Simulation summary

SrMgAsF (space group P4/nmm); r2SCAN; elastic stiffness C11: 118 GPa; elastic stiffness C12: 17.2 GPa; elastic stiffness C13: 33.8 GPa; elastic stiffness C33: 73.2 GPa; elastic stiffness C44: 28.9 GPa; elastic stiffness C66: 31.9 GPa
Hf2ZnSi (space group P21/m); r2SCAN; elastic stiffness C46: 23.6 GPa
triclinic BiNiO3; r2SCAN+U; elastic stiffness C24: -10.7 GPa; elastic stiffness C25: 3.7 GPa; elastic stiffness C26: -9.3 GPa; elastic stiffness C34: -10.8 GPa; elastic stiffness C35: 9.8 GPa; elastic stiffness C36: -20.3 GPa
CaMgB6O8(OH)6·3H2O (space group P2/c); r2SCAN; elastic stiffness C46: 11.4 GPa